CuMn2S4 (Fd-3m) by r2SCAN -> B_0 88 GPa
CuHg2AlSe4 (I-4) by r2SCAN+rVV10 -> B_0 63 GPa